Computed values

## α-cristobalite SiO2(101) surface with 4.9 single silanol groups per nm², band of the skeletal bend at O bonded to C and Hf (mixed with the skeletal bend at Hf bonded to five O; rock of CH3 bonded to C; 2 modes per cell) at the reacting site after the step O-H* + Hf(OEt)4 → O-Hf(OEt)3* + EtOH, cell area 1.6 nm²
rev-vdW-DF2 results
remark: such values missed their lab check in r2SCAN+rVV10; the product may have lower forms
harmonic wavenumber (intensity-weighted mean): 421 cm-1